## intermetallic RhPtPd4, (001) slab, thickness: approx. 13 Å, indexing: ordered cell, substitution: Cu for outermost Pd
DFT-HSE06 results
density of states within about 0.2 eV of the Fermi level: 0.502 states/eV per atom
spin polarisation near the Fermi level: -60.62 %
largest spin moment on one atom: 1.676 μB

## lithium thallium gallium fluoride LiTl2GaF6 in P-3m1
DFT (LDA) results
computed band gap: 4.7 eV

## magnesium zinc cobalt fluoride MgZn2CoF8 in P-1
DFT-r2SCAN results
magnetic moment: 0.2 μB/atom

## TiAg2Ga in P4/mmm
DFT-PBEsol results
magnetic moment: 0.2 μB/atom

## Y2Pt6P in R-3m, (0001) surface, 22.7 Å film
r²SCAN+SOC results
computed band gap: 0.0 eV

## La2Au3Zn6 in P31m, neutral Zn vacancy (8-fold site), 33-atom cell
DFT-r2SCAN results
mean outward shift of the defect site's first shell of neighbours: -0.002 Å
largest shift of a host atom: 0.188 Å

## cesium cadmium arsenide CsCdAs in P4/nmm
DFT-PBEsol results
volume: 31 Å³/atom

## Pt4S5Te3 in Pm, atomically thin sheet, 1-layer
HSE06+D3(BJ) results
remark: doubtful: it includes the strain energy of another functional's geometry
formation energy: -0.3 eV/atom